low-density a-InGaZnO<sub>4</sub> model with ρ = 4.75 g·cm⁻³, In atom (bonded to 5 O at 2.08 to 2.18 Å), quenched, defect-free, sample ID 8 by r2SCAN with semicore states (remark: such values missed their lab check, which had only other elements; a learned potential made the glass) => ¹¹⁵In quadrupole coupling C_Q (eQV_zz/h) -163 MHz
rhombohedral aluminum trifluoride, lithium interstitial (Li<sub>i</sub>), growth conditions chosen to minimise the dopant's formation energy, Li chemical potential -1.27 eV referenced to the element by r2SCAN with HSE06 band edges (remark: a lower state may be missing; not checked against measurements) => formation energy E<sub>f</sub> of the defect with charge +1 for a Fermi level at the top of the valence band -6.43 eV, formation energy (E<sub>F</sub> = E<sub>g</sub>/2) -1.17 eV
Co in hcp Ru at the symmetric tilt grain boundary with boundary plane (11-23) and rotation axis [1-100], 1 solute atom per 0.83 nm² by DFT (r2SCAN) (remark: only its sign was checked against measurements; the host has moments that may be an artifact) => solute-induced change in the work of separation per solute atom in the Rice-Wang model, solute staying where cleavage leaves it (negative = embrittling) -0.40 eV, W<sub>sep</sub>(segregated) − W<sub>sep</sub>(clean), as-cleaved solute position -0.08 J/m2
a-In–Ga–Zn–O with cation ratio In:Ga:Zn = 1:4:1, O atom (bonded to 2 In and 1 Ga; 2.91 Å from the defect) at an O vacancy holding one H (charge +1; as H on metal; the missing O was bonded to 1 In and 2 Ga; nearest metals Zn at 2.0 Å, In at 2.3 Å, Ga at 2.7 Å, Ga at 3.1 Å and Ga at 3.4 Å) by DFT (r2SCAN) (remark: not checked against measurements; a learned potential made the glass; includes a lasting rearrangement of the glass; without the cell's charged background, about 0.2 eV higher per unit of positive charge; with the core hole its sign may differ) => initial-state chemical shift of the O 1s binding energy from its mean in the defect-free film -0.06 eV, change in the atom's initial-state O 1s binding energy on introducing the defect -0.18 eV
SiCl<sub>3</sub>I_ads → SiCl<sub>3</sub>_ads + I_ads on silicon-terminated CoSi<sub>2</sub>(111) by RPBE//rev-vdW-DF2 (remark: not checked against measurements) => ΔE<sub>rxn</sub> (species adsorbed separately) -0.89 eV
h-BN (P63/mmc), Si on N's site by hybrid DFT (HSE06) => minimum Si–B interatomic distance in charge state -1 1.88 Å, off-centre displacement of the Si atom at charge -1 1.14 Å
Si dangling bond back-bonded to two Si and one O near the interface of the HfO<sub>2</sub>/SiO<sub>2</sub>/Si(001) stack, 0.6 Å into the Si from interface 1, the upper (001) face of Si against SiO2, total charge 0, reaction: Si-H + H2O → Si-OH + H2 by DFT (r2SCAN) (remark: one path at one site in one model; the products have a lower arrangement; not checked against measurements) => final-state energy minus the summed energies of the separate neutral passivated site and gas-phase H<sub>2</sub>O molecule 0.19 eV
(101) surface of α-cristobalite SiO<sub>2</sub> with a single-silanol density of 4.9 nm⁻², C atom (bonded to H, 2 C and La; one of 15 alike) of intact adsorbed LaCp3, adsorbed at a surface density of 0.61 × 10¹⁴ per cm² by r2SCAN on r2SCAN+rVV10 geometries => ground-state QTAIM charge of C -0.21 e, spread of the C 1s initial-state shifts across like atoms (highest minus lowest) 0.27 eV
one Mo atom on a perfect GaSe monolayer without a substrate by RPBE on r2SCAN+rVV10 geometries (remark: not checked against measurements; the top is a crossing of two electronic states; assumes that the spin changes freely) => activation energy for penetration of the sheet from its lowest-energy site 2.74 eV
clean In<sub>2</sub>O<sub>3</sub>(111) surface of the bixbyite phase, ligand transfer O* + Htfac → O-H* + tfac* (tfac = trifluoroacetylacetonate), which hands tfac to a top In atom (originally bonded to 5 O), 1.78 nm² surface cell by r2SCAN+rVV10 (remark: not checked against measurements; no saddle was found; the barrier from the intact adsorbed state is unknown) => activation energy from the initial state 0.00 eV
Al1 Au1 Lu1 (P-62m), r2SCAN-relaxed structure by DFT (r2SCAN) => Sharvin conductance per unit area through the (0001) plane 0.544 ×10¹⁵ S/m², Sharvin conductance per unit area through the (10-10) plane 0.360 ×10¹⁵ S/m², Sharvin conductance per unit area through the (11-20) plane 0.367 ×10¹⁵ S/m², Sharvin conductance per unit area through the (10-11) plane 0.545 ×10¹⁵ S/m²
beta-gallia, sodium dopant on a gallium site (Na<sub>Ga</sub>), q = -2 defects on Ga(oct) sites at 1E20/cm³, excl. free-carrier scattering, directional avg. by r2SCAN + T-matrix and Boltzmann transport (remark: this method missed its lab check on dopants that give free carriers; the defect's scattering is probably a little low) => phonon heat conductivity at a temperature of 200 K 25.9 W/(m·K), phonon heat conductivity at a temperature of 400 K 12.2 W/(m·K), phonon heat conductivity at a temperature of 600 K 8.10 W/(m·K)
W (Im-3m), free-standing 3.01 nm thick (100) film, 19 atomic layers, 300 K, current along [001], by projection on atomic spheres by DFT (r2SCAN) => layer-resolved ballistic conductance fraction (layer 1 from the top) 16.2 %, layer-resolved ballistic conductance fraction (layer 2 from the top) 3.1 %, layer-resolved ballistic conductance fraction (layer 3 from the top) 6.2 %, layer-resolved ballistic conductance fraction (layer 4 from the top) 3.2 %, layer-resolved ballistic conductance fraction (layer 5 from the top) 3.8 %, layer-resolved ballistic conductance fraction (layer 6 from the top) 3.9 %
gas-phase reaction Mn(hfac)2 → Mn(hfac) + hfac, hfac: hexafluoroacetylacetonato by PBE0-D3(BJ) => Mn-O bond length to the leaving ligand in the reactant 2.030 Å, summed Wiberg-Mayer bond order to the departing ligand 0.54, net charge on the dissociating ligand in the undissociated reactant from Bader analysis -0.79 e, D<sub>e</sub> to unrelaxed fragments 503 kJ/mol
N-doped amorphous In-Ga-O (one N_O, In:Ga = 1:2), site-averaged value by hybrid DFT (HSE06) (remark: a learned potential made the glass; not checked against measurements, and a related check on crystals missed; a single hole may be bound too weakly) => defect correlation energy U_eff -0.20 eV
OSG (SiCOH) with two methyl groups per three Si atoms (modeled as Si<sub>27</sub>C<sub>18</sub>O<sub>45</sub>H<sub>54</sub>), reaction Si-CH3 + NH3 → Si-NH2 + CH4 of one molecule with one Si-CH3 bond, scission of one 1.83 Å bond chosen for its low-energy product, with 3 O and 1 C around the attacked silicon and 3 H and 1 Si around the leaving carbon, whose other bonds lie 110°, 111° and 113° from it by r2SCAN+rVV10 (remark: this method missed its lab check on reaction energies; the glass is a bond-switching model) => Gibbs free energy of reaction at 25 °C with the byproduct released to the gas phase and each gas at 1 bar -0.79 eV, Gibbs free energy of reaction at 400 °C with the byproduct released to the gas phase and each gas at 1 bar -0.75 eV, Gibbs free energy of reaction at 900 °C with the byproduct released to the gas phase and each gas at 1 bar -0.70 eV
an isolated pair of neutral O and Na atoms, lowest electronic state found, spin-unrestricted by scalar-relativistic r2SCAN (remark: spin-contaminated, so the true ground state's may differ) => net number of unpaired spins at a separation of 0.4 Å 1
GaAs (space group F-43m) doped with 6.9×10²⁰ cm⁻³ Si occupying 3.12% of the As sublattice, neutral dopants arranged periodically, fixed undoped r2SCAN cell, without spin-orbit interaction by LAK on r2SCAN geometries (remark: not checked against measurements) => shift of the valence band maximum on doping, referenced to the host atomic cores 0.105 eV, fraction of spectral weight preserved at the valence band edge 96 %, silicon character of the valence band edge 3.7 %, shift of the conduction band minimum on doping, referenced to the host atomic cores 0.076 eV, unfolded weight at the conduction band edge E<sub>c</sub> 92 %, Si character of the CBM 0.4 %
manganese atom replacing molybdenum in a free-standing 2H-MoSe<sub>2</sub> monolayer by r2SCAN+rVV10 (remark: not checked against measurements) => formation energy when neutral (from α-Mn and bcc Mo) 1.67 eV
amorphous HfO<sub>2</sub> on an amorphous Al<sub>2</sub>O<sub>3</sub> substrate, O atom (bonded to 1 H at 0.96 Å and 2 Al at 1.89 to 1.99 Å; bonded to the added H; 2.6 Å into the amorphous Al2O3 from the interface) at interstitial H (charge +1; 1.9 Å into the amorphous Al2O3 from the interface) in a stack by HSE06 ΔSCF (remark: atoms' shifts narrowly missed their lab check; one small model of the interface) => defect-induced shift in the O 1s binding energy of the same atom 2.73 eV
amorphous Ga-Zn oxide (Ga:Zn = 1:1), O atom (neighbours Ga at 1.93 Å (which has 4 O), Ga at 1.97 Å (5 O), Zn at 2.04 Å (5 O), Zn at 2.04 Å (4 O); 2.94 Å from the defect) at an O vacancy holding one H (charge +1; as H on metal; the missing O was bonded to 2 Ga and 2 Zn; nearest metals Zn at 1.8 Å, Zn at 2.0 Å, Ga at 2.5 Å, Zn at 3.0 Å and Ga at 3.0 Å) by HSE06 ΔSCF on r2SCAN geometries (remark: not checked against measurements; a learned potential made the glass; without the cell's charged background, about 0.2 eV higher per unit of positive charge) => core-electron binding energy shift ΔCEBE of O 1s from the O mean in the defect-free film 0.33 eV
180° ferroelectric domain wall on (110) in tetragonal KNbO<sub>3</sub>, ε<sub>11</sub> = ε<sub>22</sub> = -3%, P ∥ x<sub>3</sub> by DFT (r2SCAN) (remark: not checked against measurements; the path didn't fully converge) => ΔE‡ for a one-step displacement of the whole domain wall, per wall area 387.5 mJ/m²
freestanding BiOCl monolayer with one Cl vacancy by dielectric-dependent range-separated hybrid r2SCAN (remark: such values missed their lab check) => trap level E<sub>t</sub> − E<sub>v</sub> (-/2-) 4.62 eV, trap depth E<sub>c</sub> − E<sub>t</sub> (-/2-) 0.31 eV, defect level ε(-1/-2) with respect to the vacuum level -4.18 eV, trap level E<sub>t</sub> − E<sub>v</sub> (+/-) 3.98 eV, trap depth E<sub>c</sub> − E<sub>t</sub> (+/-) 0.95 eV, defect level ε(+1/-1) with respect to the vacuum level -4.83 eV
dicopper oxide (Pn-3m) by rev-vdW-DF2 (remark: not checked against measurements) => enthalpy of formation at 298 K from solid Cu and O<sub>2</sub> gas at 1 bar (harmonic approximation) -0.462 eV/atom